Simulation summary

Q: What does r2SCAN ΔSCF give for amorphous In-Ga-Zn oxide (In:Ga:Zn = 4:1:1) (defect-free, quenched sample 1) (remark: such values missed their lab check; a learned potential made the glass)?
A: The change in the mean binding-energy difference O 1s less In 3d (relative to crystalline In2O3) is 0.00 eV, the change in the mean binding-energy difference O 1s less Ga 2p (relative to crystalline β-Ga2O3) is -0.41 eV and the change in the mean binding-energy difference O 1s less Zn 2p (relative to crystalline ZnO) is -0.52 eV.

Q: What does r2SCAN ΔSCF give for a-InGaZnO4 (low density, 4.75 g/cc) (quenched sample no. 1, free of defects) (remark: such values missed their lab check; a learned potential made the glass)?
A: The change in the mean binding-energy difference O 1s less In 3d (relative to crystalline In2O3) is 0.05 eV, the change in the mean binding-energy difference O 1s less Ga 2p (relative to crystalline β-Ga2O3) is -0.29 eV and the change in the mean binding-energy difference O 1s less Zn 2p (relative to crystalline ZnO) is -0.43 eV.

Task: estimate the HSE06 ΔSCF on r2SCAN geometries result for amorphous InGaZnO_x (In/Ga/Zn molar ratio 5/1/6) (pristine) (remark: such values missed their lab check; a learned potential made the glass).
Answer: change in the mean binding-energy difference O 1s less In 3d (relative to crystalline In2O3, highest of 4 quenched samples) -0.05 eV, scatter (1σ) of the change in the mean binding-energy difference O 1s less In 3d (over 4 quenched samples) 0.02 eV, change in the mean binding-energy difference O 1s less Zn 2p (relative to crystalline ZnO, mean over 4 quenched samples) -0.42 eV, change in the mean binding-energy difference O 1s less Zn 2p (relative to crystalline ZnO, lowest of 4 quenched samples) -0.48 eV, change in the mean binding-energy difference O 1s less Zn 2p (relative to crystalline ZnO, highest of 4 quenched samples) -0.31 eV and scatter (1σ) of the change in the mean binding-energy difference O 1s less Zn 2p (over 4 quenched samples) 0.08 eV

Task: estimate the LAK ΔSCF on r2SCAN geometries result for amorphous InGaZnO_x (In/Ga/Zn molar ratio 2/2/1) (quenched sample no. 4, free of defects) (remark: such values missed their lab check; a learned potential made the glass).
Answer: change in the mean binding-energy difference O 1s less In 3d (relative to crystalline In2O3) 0.11 eV, change in the mean binding-energy difference O 1s less Ga 2p (relative to crystalline β-Ga2O3) -0.21 eV and change in the mean binding-energy difference O 1s less Zn 2p (relative to crystalline ZnO) -0.35 eV